{"compound": "Na2MgSn", "space_group": "P63/mmc", "method": "BLYP", "formation energy [eV per atom]": -0.28}
{"compound": "trigonal Sn3SSe5", "space_group": "P3m1, No. 156", "method": "rVV10", "remark": "doubtful: it includes the strain energy of another functional's geometry", "formation energy [eV per atom]": -0.32}
{"compound": "chalcopyrite SnCdAs2", "method": "PET-OMat-S (machine-learned potential)", "formation energy [eV per atom]": -0.12, "measured": "formation enthalpy -60.7 kJ/mol"}
{"compound": "orthorhombic ZrHfGe2O8", "space_group": "C222, No. 21", "method": "DFT (PBEsol)", "electron effective mass [electron masses]": 0.55}